DFT results

At the LDA level, a B substitutional on N in Mo₂Hf₂CN (Cmmm, #65) (1 in 4) (remark: doubtful: it includes the strain energy of another functional's geometry) shows a substitution energy of 3.35 eV.

At the SevenNet-l3i5 (machine-learned potential) level, a C substitutional on N (next to 5 Sc and 1 Y) in Sc₂YN₃ (I4/mmm, #139) (1 in 15) shows a substitution energy of 3.10 eV.

According to MACE-MPA-0 (machine-learned potential), a Fe substitutional on Mo in Mo₂WTa (Fm-3m, #225) (1 in 16) has a substitution energy of 0.58 eV.

According to PBE+D3, a P substitutional on S in orthorhombic silicon disulfide (Ibam, #72) (1 in 24) (remark: doubtful: it includes the strain energy of another functional's geometry) has a substitution energy of 2.11 eV.

At the PET-OMAD-S (machine-learned potential) level, an Al substitutional on Sn in zeta′-SnAu₅ (R32, #155) (1 in 4) shows a substitution energy of -0.71 eV.

According to MACE-MPA-0 (machine-learned potential), a Cl substitutional on S in InNaS₂ (R-3m, #166) (1 in 14) has a substitution energy of -0.70 eV.

At the PET-MAD-S 1.6 (machine-learned potential) level, a Cd substitutional on Cu in Al₄CuPt₃ (R3, #146) (1 in 4) shows a substitution energy of 1.14 eV.

At the GGA-PBE level, a Bi substitutional on W in MoWN₂ (Pmm2, #25) (1 in 8) (remark: doubtful: it includes the strain energy of another functional's geometry) shows a substitution energy of 4.05 eV.

According to GGA-PBEsol, an In substitutional on Al (next to 6 Al and 6 Cu) in eta2-CuAl (1 in 15) has a substitution energy of 0.94 eV.

According to r²SCAN, Bi substituting for Ge (site 1 of 2) in Ge2SbAuTe5 (P3m1) (1 in 8) (remark: doubtful: it includes the strain energy of another functional's geometry) has a substitution energy of -0.35 eV.

At the SevenNet-l3i5 (machine-learned potential) level, a F substitutional on O (next to 2 Al and 2 Sc) in scandium aluminate (ScAlO₃) (R32, #155) (1 in 24) shows a substitution energy of 0.82 eV.

According to LDA, B at a substitutional site in carbon (C) (Fmmm, #69) (1 in 64) (remark: doubtful: it includes the strain energy of another functional's geometry) has a substitution energy of 1.16 eV.

At the r²SCAN+D3(BJ) level, Bi substituting for Te (site 2 of 2) in Zr2SSe2Te (P3m1) (1 in 8) shows a substitution energy of 1.43 eV.

According to r²SCAN, a S substitutional on N in wurtzite boron nitride (1 in 18) has a substitution energy of 8.92 eV.

According to GGA-PBEsol, a Cl substitutional on S (next to 1 Nb and 2 W) in a sheet of W₂NbS₆ (1 in 30) has a substitution energy of -0.32 eV.

According to SevenNet-0 (machine-learned potential), a Sr substitutional on Ba in double perovskite IrCaBa₂O₆ (1 in 6) has a substitution energy of 0.24 eV.

According to RPBE, Ag substituting for Cu in CuZnAl4 (I422) (1 in 4) (remark: doubtful: it includes the strain energy of another functional's geometry) has a substitution energy of 0.60 eV.

According to PET-OMat-S (machine-learned potential), a Cl substitutional on C (site 2 of 3) in Ta₄ZrC₅ (R-3m, #166) (1 in 20) has a substitution energy of 2.39 eV.

According to BLYP, a Ga substitutional on Ge (site 3 of 5) in Ge₅Si₁₁ (Pm, #6) (1 in 10) (remark: doubtful: it includes the strain energy of another functional's geometry) has a substitution energy of 0.17 eV.

According to LAK, Nb substituting for Ta in Ta2O5 (Cmmm) (1 in 8) (remark: doubtful: it includes the strain energy of another functional's geometry) has a substitution energy of 1.49 eV.

According to PET-OMat-S (machine-learned potential), an As substitutional on S in GeSiS₄ (I-4, #82) (1 in 20) has a substitution energy of 1.68 eV.

At the PET-OMAD-S (machine-learned potential) level, a Sb substitutional on Ti in TiTaCN (P4/mmm, #123) (1 in 8) shows a substitution energy of 6.76 eV.

At the GGA-PBEsol level, N substituting for Ge in Si4GeC3 (P-43m) (1 in 4) shows a substitution energy of -4.76 eV.

At the revPBE level, In at a substitutional site in silicon (Si) (1 in 32) (remark: doubtful) shows a substitution energy of 1.31 eV.